First-principles data

Q: What does scalar-relativistic ωB97M-V give for an isolated neutral Co–Cd atom pair (lowest state found, E(AB) − E(A) − E(B)) (remark: not checked against measurements)?
A: The interaction potential at an internuclear distance of 0.7 Å is 595.6 eV, the interaction potential at an internuclear distance of 0.8 Å is 356.9 eV, the interaction potential at an internuclear distance of 0.9 Å is 225.2 eV, the interaction potential at an internuclear distance of 1 Å is 145.9 eV, the interaction potential at an internuclear distance of 1.1 Å is 95.26 eV and the interaction potential at an internuclear distance of 1.2 Å is 62.42 eV.

Task: estimate the scalar-relativistic r²SCAN result for an isolated neutral O–Co atom pair (lowest state found, E(AB) − E(A) − E(B)) (remark: not checked against measurements).
Answer: interaction potential at an internuclear distance of 0.4 Å 865.8 eV, interaction potential at an internuclear distance of 0.45 Å 601.6 eV, interaction potential at an internuclear distance of 0.5 Å 419.9 eV and interaction potential at an internuclear distance of 0.6 Å 213.0 eV

Task: estimate the scalar-relativistic Hartree-Fock result for an isolated neutral Fe–Br atom pair (lowest state found, E(AB) − E(A) − E(B)) (remark: not checked against measurements).
Answer: interaction potential at an internuclear distance of 0.25 Å 9438.8 eV, interaction potential at an internuclear distance of 0.3 Å 6207.2 eV, interaction potential at an internuclear distance of 0.35 Å 4194.2 eV, interaction potential at an internuclear distance of 0.4 Å 2847.6 eV, interaction potential at an internuclear distance of 0.45 Å 2005.7 eV and interaction potential at an internuclear distance of 0.5 Å 1464.2 eV

Task: estimate the scalar-relativistic PBE0 result for an isolated neutral Se–Ir atom pair (lowest state found, E(AB) − E(A) − E(B)) (remark: not checked against measurements).
Answer: interaction potential at an internuclear distance of 0.8 Å 539.1 eV, interaction potential at an internuclear distance of 0.9 Å 331.3 eV and interaction potential at an internuclear distance of 1 Å 205.9 eV

Q: What does scalar-relativistic ωB97M-V give for an isolated neutral Ge–Br atom pair (lowest state found, E(AB) − E(A) − E(B)) (remark: not checked against measurements)?
A: The interaction potential at an internuclear distance of 0.6 Å is 1014.8 eV, the interaction potential at an internuclear distance of 0.7 Å is 568.7 eV, the interaction potential at an internuclear distance of 0.8 Å is 326.8 eV, the interaction potential at an internuclear distance of 0.9 Å is 198.4 eV, the interaction potential at an internuclear distance of 1 Å is 125.7 eV and the interaction potential at an internuclear distance of 1.1 Å is 81.49 eV.

Task: estimate the scalar-relativistic r²SCAN result for an isolated pair of neutral Cs and Ta atoms (lowest electronic state found, relative to the separate atoms) (remark: not checked against measurements).
Answer: interaction potential at an internuclear distance of 0.9 Å 490.9 eV, interaction potential at an internuclear distance of 1 Å 316.0 eV and interaction potential at an internuclear distance of 1.1 Å 207.1 eV

Task: estimate the scalar-relativistic CCSD(T) result for an isolated neutral S–Mn atom pair (lowest state found, E(AB) − E(A) − E(B)) (remark: not checked against measurements).
Answer: interaction potential at an internuclear distance of 1.1 Å 39.65 eV, interaction potential at an internuclear distance of 1.2 Å 25.10 eV, interaction potential at an internuclear distance of 1.3 Å 15.51 eV, interaction potential at an internuclear distance of 1.4 Å 8.951 eV, interaction potential at an internuclear distance of 1.5 Å 4.497 eV and interaction potential at an internuclear distance of 1.6 Å 1.483 eV

Q: What does scalar-relativistic LDA give for an isolated neutral Al–Bi atom pair (lowest state found, E(AB) − E(A) − E(B)) (remark: not checked against measurements; lacks spin-orbit coupling, which matters here)?
A: The interaction potential at an internuclear distance of 1 Å is 133.6 eV, the interaction potential at an internuclear distance of 1.1 Å is 85.93 eV, the interaction potential at an internuclear distance of 1.2 Å is 56.22 eV, the interaction potential at an internuclear distance of 1.3 Å is 37.09 eV, the interaction potential at an internuclear distance of 1.4 Å is 24.39 eV and the interaction potential at an internuclear distance of 1.5 Å is 15.74 eV.

Q: What does scalar-relativistic PBE0 give for an isolated neutral Cl–W atom pair (lowest state found, E(AB) − E(A) − E(B)) (remark: not checked against measurements; lacks spin-orbit coupling, which matters here)?
A: The interaction potential at an internuclear distance of 1 Å is 131.7 eV, the interaction potential at an internuclear distance of 1.1 Å is 84.46 eV, the interaction potential at an internuclear distance of 1.2 Å is 53.59 eV, the interaction potential at an internuclear distance of 1.3 Å is 33.58 eV, the interaction potential at an internuclear distance of 1.4 Å is 20.47 eV and the interaction potential at an internuclear distance of 1.5 Å is 11.61 eV.

Task: estimate the scalar-relativistic r²SCAN result for an isolated pair of neutral Ba and Pb atoms (lowest electronic state found, relative to the separate atoms) (remark: not checked against measurements).
Answer: interaction potential at an internuclear distance of 0.9 Å 611.6 eV, interaction potential at an internuclear distance of 1 Å 390.4 eV and interaction potential at an internuclear distance of 1.1 Å 254.0 eV

Task: estimate the scalar-relativistic CCSD(T) result for an isolated neutral C–Tl atom pair (lowest state found, E(AB) − E(A) − E(B)) (remark: not checked against measurements).
Answer: interaction potential at an internuclear distance of 0.6 Å 447.2 eV and interaction potential at an internuclear distance of 0.7 Å 258.5 eV

Task: estimate the scalar-relativistic LDA result for an isolated neutral Sr–Pt atom pair (lowest state found, E(AB) − E(A) − E(B)) (remark: not checked against measurements; lacks spin-orbit coupling, which matters here).
Answer: interaction potential at an internuclear distance of 1.1 Å 143.8 eV, interaction potential at an internuclear distance of 1.2 Å 88.76 eV, interaction potential at an internuclear distance of 1.3 Å 54.32 eV, interaction potential at an internuclear distance of 1.4 Å 32.41 eV, interaction potential at an internuclear distance of 1.5 Å 18.40 eV and interaction potential at an internuclear distance of 1.6 Å 9.440 eV